We ran r²SCAN+rVV10 on a Nd(0001) (P6$_{3}$/mmc)/CaZnF$_{4}$(101) (I4$_{1}$/a) junction, lattice match 2 (remark: this method failed a lab check: work of separation) and found that its separation work is 2.32 J/m².
When Zn$_{2}$SnO$_{4}$(001) (Imma) [spinel (100)]/SrTiO$_{3}$(100) (Pm$\bar{3}$m) is calculated with r²SCAN+rVV10 with HSE06 band edges, the valence band offset of Zn$_{2}$SnO$_{4}$ with respect to SrTiO$_{3}$ is 0.381 eV and the conduction band offset of Zn$_{2}$SnO$_{4}$ with respect to SrTiO$_{3}$ is -0.138 eV.
We ran r²SCAN+rVV10 with HSE06 band edges on MoTe$_{2}$(0001) (P6$_{3}$/mmc)/Rb$_{2}$PtS$_{2}$(011) (Immm) and found that its valence band offset of MoTe$_{2}$ with respect to Rb$_{2}$PtS$_{2}$ is -0.495 eV and its conduction band offset of MoTe$_{2}$ with respect to Rb$_{2}$PtS$_{2}$ is -1.70 eV.
When MoTe2 on MgPSe3 is calculated with r²SCAN+rVV10 with HSE06 band edges (remark: this method failed a lab check: barrier for holes), the valence band offset of MgPSe$_{3}$ with respect to MoTe$_{2}$ is -1.54 eV.
When the GaN/In$_{0.1875}$Al$_{0.3125}$Ga$_{0.5}$N heterojunction grown on GaN(10$\bar{1}$0) is calculated with HSE06+SOC (remark: this method failed a lab check: barrier for holes), the valence band offset of GaN with respect to In$_{0.1875}$Al$_{0.3125}$Ga$_{0.5}$N is 0.111 eV.
We ran r²SCAN+rVV10 on a FeNi$_{3}$(110) (Pm$\bar{3}$m)/ZnWO$_{4}$(110) (P2/c) junction and found that its shortest distance across the interface is 1.92 angstrom and its potential step due to the interface dipole is -1.35 eV.
When a LaSe(100) (Fm$\bar{3}$m)/GeTe(100) (Fm$\bar{3}$m) junction is calculated with r²SCAN+rVV10, the shortest distance across the interface is 3.28 angstrom and the potential step due to the interface dipole is -1.55 eV.
When an Au(111) (Fm$\bar{3}$m)/GdNbO$_{4}$(010) (C2/c) junction is calculated with r²SCAN+rVV10 (remark: this method failed a lab check: work of separation), the separation work is 0.571 J/m².